DFT results

1. *PCH₃ → *CH₃ + *P on theta-CuAl₂(001) (Al-terminated): harmonic transition-state theory on RPBE//rev-vdW-DF2 log10 kf(200 °C) in s⁻¹ 0.1, log10 kf(300 °C) in s⁻¹ 2.4, log10 kf(400 °C) in s⁻¹ 3.9, log10 of the site-normalized backward rate constant in s⁻¹ at unit coverages, 300 °C -2.6
2. asymmetric 33.6° grain boundary (-2 -13 5)/(-3 -3 2) (Σ33) in fcc Rh: DFT-r2SCAN area-normalised excess volume 0.37 Å, minimum Rh-Rh internuclear distance 2.35 Å
3. polar orthorhombic (Pca21) ZrO₂ with Al on 6.25% of the cation sites and F on 3.12% of the anion sites, stress-free, one quasi-random Zr30Al2O62F2 cell, single domain, axis 1 the long one and 3 along the polarization as counted from fluorite: DFT-PBEsol (remark: not checked against measurements) piezoelectric modulus d33 -2.8 pm/V, piezoelectric modulus d31 -5.1 pm/V, piezoelectric modulus d32 -2.0 pm/V, piezoelectric modulus d15 -13.4 pm/V, piezoelectric modulus d24 11.4 pm/V, d33,f of a substrate-clamped film along the c axis -4.80 pm/V
4. gaseous CoBr(CO), name: bromo(carbonyl)cobalt: ωB97M-V//ωB97X-D3(BJ) (remark: not checked against measurements) IE_v 9.04 eV, adiabatic ionisation energy 8.68 eV
5. gaseous Mo(CO)3(PMe3), name: tricarbonyl(trimethylphosphine)molybdenum: binary-encounter-Bethe (BEB) theory on Hartree-Fock orbitals with an ωB97M-V threshold (remark: not checked against measurements; Hartree-Fock's electronic state may differ from DFT's) ⟨σ_ion v⟩ for Maxwellian electrons at kT_e = 2 eV 1.4e-15 m³/s, ⟨σ_ion v⟩ for Maxwellian electrons at kT_e = 3 eV 7.8e-15 m³/s, ⟨σ_ion v⟩ for Maxwellian electrons at kT_e = 5 eV 3.9e-14 m³/s, ⟨σ_ion v⟩ for Maxwellian electrons at kT_e = 10 eV 1.8e-13 m³/s
6. gas-phase reaction GaMe2(OH) → GaMe2 + OH: CCSD(T)//PBE0-D3(BJ) (remark: not checked against measurements) ΔH_diss(298 K) of the bond 462.3 kJ mol⁻¹
7. monoclinic HfO2 (P21/c), Mn on Hf's site, charge -2, spin 5/2, about C1 symmetry, nucleus: O with 2 Hf at 1.98 to 1.99 Å and 1 Mn at 2.24 Å, 2.24 Å from the atom with the most spin: PBEsol on HSE06 geometries (remark: the sign means little, as η is near 1) nuclear quadrupole coupling constant of ¹⁷O 0.40 MHz
8. cubic copper (Cu) (Fm3̄m), Al impurity on the (111) surface, unreconstructed, with the A step (close-packed, with a square microfacet), on the vicinal (557) surface with terraces 12.4 Å wide, one Al per 7.6 Å of step, with Al attached to the step as an adatom: DFT-PBEsol vertical position with respect to the bulk-terminated step edge (positive upward) -0.13 Å, Δx from the unrelaxed step edge (+x towards the lower terrace) 2.08 Å, closest Al-Cu contact 2.44 Å
9. amorphous silicon oxycarbide with 9% C and no H (modelled as Si42C10O64), one triplet O2 molecule: r²SCAN+rVV10 (remark: not checked against measurements; the glass is a bond-switching model; the search can miss sites where the gas takes an electron or reacts) incorporation energy at the lowest-energy site (relative to the isolated gas species, negative if bound, median of 5 supercells) -0.30 eV, dissolution energy at the most favorable site including zero-point energy (referenced to the free gas, negative for binding, median across 5 cells) -0.28 eV
10. interstitial F at the tetragonal WSi₂(110)/Si-terminated 3C-SiC(111) coincidence interface, one solute atom per 0.71 nm², matched at 4:9 surface cells, rotated by 0.2°, SiC strained by -1.7% and -2.5%: DFT-r2SCAN (remark: not checked against measurements; an idealized interface, with no sites tried inside the SiC) E_seg at the most stable site, relative to a bulk WSi₂ interstitial site (negative = bound) -5.00 eV
11. gaseous FeCp(SiH3)(CO), name: carbonyl(cyclopentadienyl)(silyl)iron: ωB97M-V//ωB97X-D3(BJ) Fe 3d contribution to the orbital from which the electron is removed in vertical ionisation 81 %, C 2p contribution to the orbital from which the electron is removed in vertical ionisation 11 %, O 2p contribution to the orbital from which the electron is removed in vertical ionisation 5 %, RMS radius of the vertically ionized orbital 1.2 Å
12. bare β-Ga2O3(010), C atom (in C5HF6O2; bonded to O and 2 C, and to O of the surface) of reacted hexafluoroacetylacetone (enol) (split into C5HF6O2 (on Ga and O) and H (on O)), coverage 0.73 per nm²: PBEsol ΔSCF on r²SCAN+rVV10 geometries (remark: not checked against measurements; the surface is metastable, as it has a lower form; other products may be lower) C 1s binding energy shift relative to C bonded to O and 2 C in gas-phase Hhfac (heavy-atom neighbors at 1.23, 1.43 and 1.54 Å) -0.24 eV